Calculated properties

Task: estimate the r²SCAN result for LuRhB (space group I4₁md, tetragonal).
Answer: ρ 10.37 g/cm^3, energy relative to competing phases 210 meV/atom, cohesive energy (E_coh) 5.98 eV atom⁻¹ and DOS(E_F) 0.71 per eV per atom

Task: estimate the r²SCAN result for KTl2MoF6 (space group Fm-3m) (remark: the magnetic order is undecided).
Answer: net magnetization 0.30 μ_B/atom

Task: estimate the GGA-PBE result for Ta₃B₄C (space group R3̄m, rhombohedral).
Answer: formation energy from the elements -0.66 eV atom⁻¹

Q: What does r²SCAN give for KLiSi₂O₅ (space group P2₁, monoclinic)?
A: The formation energy from the elements is -2.79 eV atom⁻¹.